Within HSE06 hybrid DFT, 15R-SZn (+3.6% axial strain along [11$\bar{2}$0] at fixed cross-section) is found to have a calculated energy band gap of 3.2 eV. Measurements on unstrained SZn (sphalerite, F-43m) find a band gap of 3.67 eV.